Calculated properties

The reaction OMe* + MoOCl4 → Cl* + MoOCl3(OMe) on alpha-cristobalite SiO2(101) with 4.9 surface OCH3 sites/nm² (at a gas pressure of 10 Pa, in a 1.63 nm² simulation cell) was studied in transition-state theory on r2SCAN+rVV10 (remark: this method missed its lab check on sticking probabilities), where its Arrhenius activation energy of the surface reaction starting from the adsorbed state at 250 °C equals 1.35 eV, its log10 A (s⁻¹), reaction from the adsorbed state, 250 °C equals 11.8, its log10 of the rate constant from the adsorbed state in s⁻¹ at 250 °C equals -1.2, its log10 of the reverse rate constant in s⁻¹ at 250 °C equals 1.9 and its decadic logarithm of the reaction probability per incident molecule at 250 °C equals -12.6. Within transition-state theory on rev-vdW-DF2//r2SCAN+rVV10, the reaction HfCp(NMe2)3 → C11H22HfN3* + H* (by C-H scission; HfCp(NMe2)3 = (cyclopentadienyl)tris(dimethylamido)hafnium) at a full inhibitor layer of (dimethylamino)dimethyl(octyl)silane (bound by SiMe2(nOct)(NMe2) → SiC12H28N* + ½ H2; 1.3 per nm²), less one molecule per cell, on clean (111) surface of copper (at a gas pressure of 10 Pa, in a 1.48 nm² simulation cell) (remark: not checked against measurements; assumes that the H is carried off; with estimated vibrations) is found to have a log10 of the site-normalized net reaction rate in s⁻¹ at 150 °C, with competing channels neglected of 4.0, a log10 of the site-normalized net reaction rate in s⁻¹ at 250 °C, with competing channels neglected of 3.1 and a log10 of the site-normalized net reaction rate in s⁻¹ at 350 °C, with competing channels neglected of 2.2.